r2SCAN+rVV10 run on AgBe₆Au₁₁O₂₄ in Cm, no. 8 finished: total magnetic moment per atom = 0.00 Bohr magnetons per atom
r2SCAN run on Ba3Cu2O5 in Immm finished: total magnetic moment per atom = 0.00 Bohr magnetons per atom
r2SCAN+D4 run on BS in P6̄2c, no. 190 finished: total magnetic moment per atom = 0.00 Bohr magnetons per atom
HSE06 run on antiperovskite Ni₃GaN finished: total magnetic moment per atom = 0.00 Bohr magnetons per atom
r2SCAN run on LiGdCd₁₀O₈S₄ in P1, no. 1 (remark: the magnetic order is undecided) finished: total magnetic moment per atom = 0.29 Bohr magnetons per atom
r2SCAN run on TmCu₃I₃Br₃ in P3̄1m, no. 162 (remark: 4f moments left out) finished: total magnetic moment per atom = 0.00 Bohr magnetons per atom
r2SCAN+D4 run on TaWSe₄ in P3̄m1, no. 164 finished: total magnetic moment per atom = 0.00 Bohr magnetons per atom
r2SCAN run on FeGa in R3̄m, no. 166 finished: total magnetic moment per atom = 1.18 Bohr magnetons per atom
r2SCAN run on Sc₄GeP₂Se in P4/mmm, no. 123 finished: total magnetic moment per atom = 0.00 Bohr magnetons per atom
r2SCAN run on Ti10Mo6N15 in P4/mmm finished: total magnetic moment per atom = 0.00 Bohr magnetons per atom
r2SCAN run on YCu₃Ti₄O₁₂ in Im3̄, no. 204 (remark: the magnetic order is undecided) finished: total magnetic moment per atom = 0.10 Bohr magnetons per atom
HSE06+D3 run on ScClF₂ in Pmmn, no. 59 finished: total magnetic moment per atom = 0.00 Bohr magnetons per atom